First-principles data

When chalcopyrite CuGaSe2 (+0.8% biaxial strain in the (001) plane) is calculated with DFT (PBEsol), the relative change in the (001) interplanar spacing is -0.983 %.

We ran DFT (PBEsol) on Ba4Zr3SnO12 (space group P4/mmm) (-2% biaxial strain in the (001) plane) and found that its relative change in the (001) interplanar spacing is 1.137 %.

When Zn2SeS (space group P-4m2) (+2% biaxial strain in the (001) plane) is calculated with DFT (PBEsol), the relative change in the (001) interplanar spacing is -2.449 %.

When WSe3 (space group P4/ncc) (-0.5% biaxial strain in the (001) plane) is calculated with r²SCAN+D3(BJ), the relative change in the (001) interplanar spacing is 0.567 %.